Calculated properties

Zn2SeTe (space group P3m1), biaxial ε_∥ = -1.5%, (11-20) plane; PET-MAD-S 1.6 (machine-learned potential) (remark: without LO-TO splitting); maximum zone-center phonon frequency (no LO-TO splitting) 215 cm⁻¹
MgCo6Ge6 (space group P6/mmm); PBE; ΔE_f -0.23 eV atom⁻¹
Ti4Mo4C5 (space group Cm), biaxial ε_∥ = +1%, (010) plane; r2SCAN; density of states N(E) averaged over approximately E_F ± 0.4 eV 0.498 states/eV per atom; energy difference ΔE with respect to the unstrained lattice 3.364 meV atom⁻¹; mean biaxial stress (tension positive) 4.474 GPa
body-centered cubic tungsten, biaxial ε_∥ = +1%, (001) plane; PBEsol; density of states N(E) averaged over approximately E_F ± 0.2 eV 0.458 states/eV per atom; average Fermi velocity 8.051 10⁵ m/s; mean biaxial stress (tension positive) 5.377 GPa
ZnSiPSb (space group R3m), lattice parameters set to ZnSiPBi values; PBE; average nearest-neighbour interatomic distance 2.494 Å; mean Sb-site bond distance (CN = 4) 2.617 Å
BaCaTi2O6 (space group Pm); PBEsol; calculated E_g (direct) 2.269 eV
tetragonal YC2 (space group I4/mmm); MACE-MPA-0 (machine-learned potential); minimum optical phonon frequency ω_min at the Γ point (imaginary modes negative) 282.7 cm⁻¹
In3N2P (space group P3m1); PBEsol; density of states N(E) averaged over approximately E_F ± 0.4 eV 0.078 states/eV per atom
NbZr2TiO8 (space group P-4m2); PW91; max. atomic spin moment m_s 0.349 Bohr magnetons
ZrW3C2 (space group P6_3/mmc); PBEsol; density of states N(E) averaged over approximately E_F ± 0.4 eV 0.702 states/eV per atom
Cd2AsBr (space group P3m1), biaxial ε_∥ = -0.5%, (0001) plane; PBEsol; cell length a 4.421 Å; c lattice constant 7.163 Å; density ρ 5.200 g/cc; average nearest-neighbour interatomic distance 2.624 Å; shortest bond length from Cd to its first coordination sphere 2.537 Å; maximum first-shell bond length around cadmium 2.560 Å
LiAgCu (space group Imma); PBE; cell volume per atom 16.6 Å^3/atom